Calculations on the recoil ejection of SiF2 from the surface of initially bare Si(100), with buckled dimers (p(2×2)), then modified (added F: 10.2 per nm²) (kick along the outward normal to the group SiF2 as a whole, which has 2 Si-Si bonds to the surface and whose Si lies 1.49 Å below the highest atom, 1.18 nm² cell at 0 K) with r²SCAN yield a mean length of its Si-Si bonds to the surface (before the kick) of 2.34 Å, a mean Si-F bond length within the group (before the kick) of 1.60 Å and a Σq_Bader of the group before the kick of -0.15 e.